Calculated properties

compound; symmetry; case; method; remark; calculated band gap [eV]; experimental value
Sc2Te3; C2/c, monoclinic; start: r²SCAN; GW (G₀W₀@r2SCAN); -; 1.09; -
Ge3As2Te6; R3m, rhombohedral; -; DFT-HSE06; without spin-orbit coupling; 0.15; -
Bi2O3; R-3, rhombohedral; -; DFT-HSE06; -; 3.38; Bi2O3 (phase not stated): band gap = 2.8 eV (300 K, direct)
W7Te2S12; Cm; -; DFT-HSE06; -; 1.52; -
Ag4TeO5; C2/c, monoclinic; -; DFT-HSE06; -; 1.00; -
Ag3HfF7; Cm, monoclinic; -; r2SCAN+rVV10; -; 1.90; -
SrCaHf2O6; Pmc2_1, orthorhombic; -; evGW0; -; 7.06; -
orthorhombic ZnTa2O6; -; -; DFT-HSE06; -; 4.75; band gap = 4.36 eV